Simulation summary

[DD-PBE0 on HSE06 geometries] sapphire (aluminium oxide), (V_O–Si_Al) defect complex, charge -2, spin 1/2, about C1 symmetry, nucleus: O with 4 Al at 1.85 to 1.97 Å, 2.96 Å from the atom with the most spin: ¹⁷O Fermi contact term = -33.2 MHz, ¹⁷O anisotropic hfi parameter (A∥ − a)/2 = -3.14 MHz, ¹⁷O CQ = 1.89 MHz, Voronoi spin population of the atom = 0.033 electrons
[PBEsol on HSE06 geometries] α-quartz silicon dioxide (P3₂21), (P_Si–P_Si) defect complex, charge +1, spin 1/2, about C1 symmetry, nucleus: O with 1 P at 1.56 Å and 1 Si at 1.65 Å, 1.56 Å from the atom with the most spin (remark: this charge is never the stable one): ¹⁷O Fermi contact term = -31.3 MHz, ¹⁷O anisotropic hfi parameter (A∥ − a)/2 = -7.68 MHz, ¹⁷O CQ = -7.33 MHz, Voronoi spin population of the atom = 0.045 electrons
[PBEsol on HSE06 geometries] monoclinic hafnium dioxide (P2₁/c), La_Hf, charge 0, spin 1/2, about C1 symmetry, nucleus: O with 2 Hf at 2.04 to 2.10 Å, 1 O at 2.10 Å and 1 La at 2.36 Å, with the most spin: ¹⁷O Fermi contact term = -35.2 MHz, ¹⁷O anisotropic hfi parameter (A∥ − a)/2 = -66.8 MHz, ¹⁷O CQ = -6.30 MHz, Voronoi spin population of the atom = 0.416 electrons
[r²SCAN on HSE06 geometries] indium gallium zinc oxide (P2/m), (Si_Ga–Li_Zn) defect complex, Ga and Zn ordered in rows, charge +1, spin 1/2, about C1 symmetry, nucleus: O with 1 Ga at 1.92 Å, 1 Li at 2.02 Å and 1 Zn at 2.03 Å, with the most spin (remark: in a test radical the isotropic part was over 25% off the all-electron value): ¹⁷O Fermi contact term = -95.5 MHz, ¹⁷O anisotropic hfi parameter (A∥ − a)/2 = -114 MHz
[DD-PBE0 on HSE06 geometries] hexagonal lanthanum(III) oxide (P-3m1), V_La, charge -2, spin 1/2, about Cs symmetry, nucleus: O with 4 La at 2.36 to 2.53 Å, 2.98 Å from the atom with the most spin (remark: this charge is never the stable one; the state is in doubt): ¹⁷O Fermi contact term = -3.61 MHz, ¹⁷O anisotropic hfi parameter (A∥ − a)/2 = -5.00 MHz, ¹⁷O CQ = -1.13 MHz, Voronoi spin population of the atom = 0.028 electrons
[HSE06 hybrid DFT] zircon-type hafnium orthosilicate, V_Si, charge +1, spin 3/2, about Cs symmetry, nucleus: O with 1 Si at 1.78 Å and 2 Hf at 2.20 to 2.29 Å, 4.59 Å from the atom with the most spin, mean of 2 alike (remark: this charge is never the stable one; a lower, rearranged state exists; the state is in doubt; the ground state is unsure): ¹⁷O Fermi contact term = -19.6 MHz, ¹⁷O anisotropic hfi parameter (A∥ − a)/2 = -25.3 MHz, ¹⁷O CQ = -6.90 MHz, EFG asymmetry parameter η = 0.61, Voronoi spin population of the atom = 0.472 electrons, s-orbital spin population in the atom's PAW sphere = 0.011 electrons
[r²SCAN on HSE06 geometries] ordered Hf₀.₅Zr₀.₅O₂ (Pc), La_Zr, polar orthorhombic phase, Hf and Zr in alternate (001) planes, charge 0, spin 1/2, about C1 symmetry, nucleus: O with 1 O at 2.08 Å, 2 Hf at 2.19 to 2.34 Å and 2 Zr at 2.21 to 2.27 Å, 2.08 Å from the atom with the most spin (remark: a lower, rearranged state exists; in a test radical the isotropic part was over 25% off the all-electron value): ¹⁷O Fermi contact term = -87.4 MHz, ¹⁷O anisotropic hfi parameter (A∥ − a)/2 = -62.5 MHz